Calculated properties

| crystal | space group | system | theory | result |
|---|---|---|---|---|
| SrLaBi | No. 139 | - | r2SCAN+rVV10 | width of the hyperbolic energy window 0.36 eV; CIE 1976 a,b chroma 5; color coordinate L* 67; color coordinate a* 0.00; CIELAB b* -5; minimum plasma energy over polarizations 0.73 eV |
| TaCuAl | Amm2 | - | r²SCAN | computed band gap E_g 0.00 eV |
| Hf₂Al₄C₅ | No. 166 | - | r²SCAN | net magnetization 0.00 μ_B/atom |
| MgSb₂Te₄ | No. 166 | - | Meep, on r2SCAN+rVV10 with the gap of HSE06 | extinction ratio of the wire grid at 193 nm 11.8 dB; optical transmission through the wire-grid polarizer (WGP) at 193 nm 24 % |
| PbAu₂F₈ | No. 2 | - | HSE | computed smallest valence-to-conduction band separation at the same k-point 3.21 eV |
| Y₁₂Ni₆Pb | No. 204 | - | r²SCAN | average volume per atom 24.4 Å³/atom |
| GaTi4N3 | P63/mmc | (10-12) surface | r²SCAN | workfunction 3.33 eV |
| AuInAl | No. 216 | - | r²SCAN | shear modulus 28 GPa; E-modulus 76 GPa |
| stannic sulfide (SnS₂) | No. 166 | - | r2SCAN+rVV10 | shear modulus 22 GPa; E-modulus 55 GPa |
| lithium strontium orthosilicate (Li₂SrSiO₄) | No. 152 | - | r2SCAN+rVV10 | average volume per atom 11.2 Å³/atom |
| yttrium oxide sulfide (Y₂O₂S) | No. 164 | temperature: 300 | Boltzmann equation in PET-MAD, on a structure that the potential relaxed and DFT didn't | off-diagonal fraction κ_OD/κ_L at 300 K (phonon Boltzmann transport, MLFF) 1.00 %; four-phonon scattering rate normalized to the total rate for heat-carrying phonons at 300 K (BTE with MLP force constants) 4.0 %; phonon mean free path at 50% cumulative lattice thermal conductivity at 300 K (BTE, machine-learning potential) 43.0 nm; κ_lat (a axis, 300 K, MLIP-BTE) 15.44 W/(m·K); κ_lat along the b axis at 300 K from the phonon Boltzmann equation with a machine-learned potential 15.44 W/(m·K); c-axis κ_lat at 300 K from Boltzmann transport with a machine-learned force field 10.94 W/(m·K) |
| SrNbO3 | Pnma | - | r²SCAN | r2SCAN square-wire resistivity ρ (w = 8 nm, T = 300 K, any SOC correction included) 21.5 uOhm cm; r2SCAN Drude scattering time τ of electrons at 300 K, including any SOC correction 20.6 fs; Ziman resistivity ρ_e-ph at T = 77 K (r²SCAN plus SOC correction, if any) 0.72 uOhm cm; unscreened free-carrier plasma energy (r2SCAN meta-GGA, any SOC correction included) 4.65 eV; temperature coefficient of the phonon-limited resistivity at 300 K (r2SCAN, with any spin-orbit correction) 0.492 % per K; maximum-to-minimum directional resistivity ratio from r2SCAN with any spin-orbit coupling correction 1.04 |